HSE predicts that monoclinic TcO(SeO3) (No. 12) has a computed Eg (direct) of 2.15 eV.